{"compound": "Cs2LaAgI6", "system": "(10-10) film, about 7 Å thick, with Br for the outermost I", "method": "PBEsol+D3(BJ)", "ionisation energy [eV]": 5.14}
{"compound": "rhombohedral Ba2Sr2Ca3", "space_group": "R-3m", "method": "DFT (PBEsol)", "density of states N(E) averaged over approximately EF ± 0.4 eV [states/eV per atom]": 1.406}
{"compound": "orthorhombic WVS4", "space_group": "Pmma", "method": "BEEF-vdW", "formation energy per atom [eV/atom]": -0.86}
{"compound": "rhombohedral Ti2Fe3Sb2", "space_group": "R3m", "method": "r2SCAN+rVV10", "calculated minimum direct energy gap [eV]": 0.965}
{"compound": "tetragonal Rb2MgCl2Br2", "space_group": "I4/mmm", "system": "neutral Br vacancy defect, 35-atom host supercell", "method": "r2SCAN meta-GGA", "total magnetization of the cell [μ_B]": 0.999, "max. atomic spin moment ms [μ_B]": 0.069}
{"compound": "trigonal BeHg2Te3", "space_group": "P3m1", "method": "HSE06 hybrid DFT", "calculated widest gap in the density of states around EF [eV]": 0.522, "calculated HOMO-LUMO gap [eV]": 0.522}
{"compound": "tetragonal Sc4As2PSe", "space_group": "P4/mmm", "method": "DFT (PBEsol)", "formation energy per atom [eV/atom]": -1.56}
{"compound": "beta1-Cu3Al", "system": "Pt replacing Al, substituted fraction x = 1/8", "method": "r2SCAN meta-GGA", "cell length a [Å]": 5.792, "⟨d⟩ from the doped site to its 8 NNs [Å]": 2.550, "relative change in volume per atom [%]": 0.518}